Formula	Symmetry	System	Theory	Result
cubic gallium antimonide	-	+2% isotropic strain within the (001) plane	LDA	cell volume per atom 28.7 Å³/atom
In3NAs2	P3m1	-	r²SCAN	electronic density of states near the Fermi level (within about 0.2 eV) 0.106 states/eV per atom